r2SCAN+rVV10 gives the reaction O-SiMe3* + Ta(NMe2)5 → O-Ta(NMe2)4* + SiMe3(NMe2) (inhibitor's displacement; following O-H* + SiMe3(NMe2) → O-SiMe3* + HNMe2; the grafted Si is bonded to one O of the surface) on α-cristobalite SiO2(101) surface with a single-silanol density of 4.9 nm⁻² (periodic surface cell, 1.63 nm²) a ΔZPE_ads before reaction of 0.00 eV and a zero-point vibrational contribution to the energy of reaction, from isolated reactants to isolated products of -0.01 eV. r2SCAN+rVV10 gives the etch step (*Si)2(*SiCl)SiCl + H(g) → (*Si)(*SiCl)SiHCl + *Si• (H• breaking the Si-Si back bond) on silicon (100)-(2×1) with a single chlorine on each dimer atom (1.18 nm^2 surface supercell) a zero-point energy correction to the pre-reaction adsorption energy of 0.03 eV and a reaction ZPE change, ΔZPE_rxn (product minus separated reactants) of 0.20 eV. r2SCAN+rVV10 gives the ligand transfer O* + Hacac → O-H* + acac*, which hands acac to a top Ni atom (originally bonded to 5 O) on clean NiO(100) (1.38 nm^2 surface supercell) a zero-point energy correction to the pre-reaction adsorption energy of 0 eV and a reaction ZPE change, ΔZPE_rxn (product minus separated reactants) of -0.02 eV. r2SCAN+rVV10 predicts that the reaction RuCp2 → C10H9Ru* + H* (dissociative adsorption) on Ir(111) clean surface (periodic surface cell, 1.02 nm²) has a ΔZPE_ads before reaction of -0.01 eV and a difference in zero-point energy between the product and the separated reactants (product minus reactants) of -0.18 eV. r2SCAN+rVV10 predicts that the reaction AlCl3(g) + H* → AlCl2* + HCl(g) (exchange with a surface group; the molecule's Cl atom bonds to the surface group's H atom, and the rest of the molecule stays on the surface) at a surface N adatom on H-covered InN(0001)-2×2 with N adatoms (1.30 nm² cell) has a ΔZPE_ads before reaction of 0.02 eV and a zero-point vibrational contribution to the energy of reaction, from isolated reactants to isolated products of -0.12 eV. r2SCAN+rVV10 gives the etch step Cl(g) → Cl (on the site's own Si), with the surface's Ge-Si parted (the first reaction of Cl• near the Si-Si back bond of (*Ge)(*Si)SiCl2; once the site has reacted with 1 Cl2) on Si0.5Ge0.5(100)-(2×1) with one Cl per dimer atom (1.22 nm^2 surface supercell) (remark: includes the strain of a crowded layer; one random arrangement of the alloy; without the halogen atom's spin-orbit coupling) a zero-point energy correction to the pre-reaction adsorption energy of 0.01 eV and a reaction ZPE change, ΔZPE_rxn (product minus separated reactants) of 0.03 eV. r2SCAN+rVV10 predicts that the ligand transfer F* + AlH(CH3)2 → H* + AlF(CH3)2, which hands H to a top Li atom (originally bonded to 5 F) on LiF(100) surface (1.18 nm^2 surface supercell) has a zero-point energy correction to the pre-reaction adsorption energy of 0.03 eV. r2SCAN+rVV10 predicts that the etch step *Ti + *OH + HCl(g) → *Ti-Cl + H2O(g) (HCl turning OH into H2O; once the site has reacted with 1 HCl) on bare anatase TiO2(001) (1.28 nm^2 surface supercell) (remark: the surface is metastable, as it has a lower form) has a zero-point energy correction to the pre-reaction adsorption energy of 0.02 eV. r2SCAN+rVV10 predicts that the reaction O-H* + SiH3(NiPr2) → O-SiH3* + HNiPr2 (first ligand exchange) on hydroxylated wurtzite ZnO(10-10), with 3.0 terminal OH, 3.0 bridging OH and 3.0 H2O per nm² (1.34 nm² cell) has a ΔZPE_ads before reaction of 0.01 eV and a zero-point vibrational contribution to the energy of reaction, from isolated reactants to isolated products of 0.05 eV. r2SCAN+rVV10 gives the reaction Zn(C2H5)2(g) → ZnC2H5* + C2H5* (dissociative adsorption; ZnC2H5 goes to the As atom and C2H5 to the Ga atom) at the two atoms of one dimer (bare Ga and bare As) on clean (001) surface of GaAs in the c(4×4)α reconstruction (the block's central dimer, A_cell = 1.28 nm²) a ΔZPE_ads before reaction of 0.01 eV and a difference in zero-point energy between the product and the separated reactants (product minus reactants) of 0.02 eV. r2SCAN+rVV10 predicts that the reaction O-Ga(NMe2)2* + H2O → O-Ga(NMe2)(OH)* + HNMe2 (co-reactant's ligand exchange; following O-H* + Ga(NMe2)3 → O-Ga(NMe2)2* + HNMe2; the grafted Ga is bonded to one O and one OH of the surface) on β-Ga2O3(010), hydroxylated, terminal OH 5.8 nm⁻², bridging OH 5.8 nm⁻² (periodic surface cell, 1.37 nm²) has a ΔZPE_ads before reaction of 0.12 eV. r2SCAN+rVV10 gives the reaction B2H6(g) → BH3* + BH3(g) (dissociative adsorption; one BH3 stays on the Ge atom) at the two atoms of one dimer (bare Ge and bare Sn) on otherwise H-covered Ge(001)-2×1 (2.56 nm² cell) a ΔZPE_ads before reaction of 0.03 eV and a zero-point vibrational contribution to the energy of reaction, from isolated reactants to isolated products of -0.21 eV. r2SCAN+rVV10 predicts that the reaction N-H* + Si2Cl6 → N-Si(SiCl3)Cl2* + HCl (first ligand exchange; SiCl3 = trichlorosilyl) on AlN(10-10) slab whose top Al atoms each carry one NH2 and whose top N atoms each carry one H (slab area 0.93 nm² per cell) has a ZPE correction to E_ads (before reaction) of 0.07 eV and a vibrational zero-point energy of the separated products relative to the separated reactants of -0.12 eV.